Simulation summary

HSE06 predicts that interstitial H near the SiO2/Al0.25Ga0.75N interfaces on both polar faces (Al0.25Ga0.75N(0001) metal face/a-SiO2 interface 1, 1.5 Å into the SiO2, coordinated to 1 N at q = +1, to 1 Al at q = -1) (remark: one site in one model; a metastable level; the H stays a proton, with its electrons on the stack's own atoms; its depth differs with its charge; this method missed its lab check; includes rebonding) has a vertical transition level relative to the valence band maximum of Al0.25Ga0.75N, q = 0 → +1 of 1.64 eV, a lattice relaxation energy following the vertical 0 → +1 transition of 1.83 eV and a ΔQ (+1/0) of 15.6 amu^½ Å.